DFT results

LC-ωPBE-D3(BJ)/SMD//B3LYP-D4 with no outer waters and a literature proton hydration energy run on aqueous half-reaction [Ce(NO3)(H2O)8]³⁺ + e⁻ ⇌ [Ce(NO3)(H2O)7]²⁺ + H2O, ligand, in any protonation state: nitrate (remark: the same calculation in ωB97M-V/SMD missed its lab check; the method's mean absolute error on like measurements is 0.44 V) finished: standard reduction potential vs SHE = 3.34 V
HSE06 on r²SCAN geometries run on amorphous In-Zn mixed oxide with a molar In-to-Zn ratio of 5:1, O atom (bonded to 3 In and 1 Zn; 2.86 Å from the defect) at interstitial H (charge -1; as H on metal; nearest metals Zn at 1.7 Å, In at 1.9 Å, In at 2.3 Å, In at 3.1 Å and In at 3.4 Å) (remark: such values missed their lab check; a learned potential made the glass; usually not the lowest form at this charge) finished: quadrupole coupling C_Q of ¹⁷O = 1.37 MHz
r2SCAN run on interstitial oxygen in a stack of amorphous Al2O3 sandwiched between TiN(001) electrodes with 5.2 more O atoms per nm², at interface 1, 3.6 Å from the electrode's outer plane, in amorphous Al2O3, 8.6×10¹³ per cm² (remark: one site in one model; includes another atom's leaving its site) finished: number of Bader electrons that the electrode gains from the defect = -0.80, Bader charge of the O atom = -1.70 e, length of the O atom's shortest bond, to Al = 1.770 Å
r²SCAN with half a core hole run on amorphous In-Zn mixed oxide with a molar In-to-Zn ratio of 1:5, O atom (neighbours Zn at 1.90 Å (which has 3 O), Zn at 1.94 Å (4 O), Zn at 1.98 Å (4 O), Zn at 2.03 Å (4 O); 3.02 Å from the defect) at an O vacancy (charge 0; the missing O was bonded to 1 In and 3 Zn; nearest metals In at 2.1 Å, Zn at 2.2 Å, Zn at 2.5 Å, Zn at 2.7 Å and Zn at 3.1 Å) (remark: such values missed their lab check; a learned potential made the glass; it may ionize in a larger cell) finished: shift of the onset of the O K-edge absorption (relative to the same atom without the defect) = -0.32 eV, shift of the centroid of the O K-edge absorption (relative to the same atom without the defect) = 0.06 eV